1. Cu<sub>2</sub>P<sub>7</sub> (space group No. 12), Ir<sub>P</sub>: r²SCAN, against HSE06's band edges defect's acceptor level, above the valence-band top 1.00 eV, defect's deepest level, from the nearer band edge 0.29 eV
2. Ga<sub>3</sub>AlP<sub>4</sub> (space group No. 215): HSE06 magnetic moment 0.00 μB per atom
3. Hg<sub>3</sub>Al<sub>2</sub>Se<sub>6</sub> (space group No. 146): DD-r²SCANH with spin-orbit coupling theoretical band gap 1.57 eV
4. VZnAl<sub>2</sub> (space group No. 123): r2SCAN volume 14.4 Å³ per atom
5. Cu<sub>3</sub>NbSe<sub>2</sub>S<sub>2</sub> (space group No. 35): HSE06+D3 magnetic moment 0.00 μB per atom
6. La4AuTe3 (space group Cmmm): r2SCAN energy of the cheapest swap of two unlike atoms 0.11 eV
7. PdBe<sub>3</sub>Cd<sub>4</sub>Sn<sub>8</sub>P<sub>16</sub> (space group No. 82): HSE06 theoretical band gap 0.00 eV
8. sulvanite Cu<sub>3</sub>NbTe<sub>4</sub> (space group No. 215): r2SCAN formation energy -0.36 eV per atom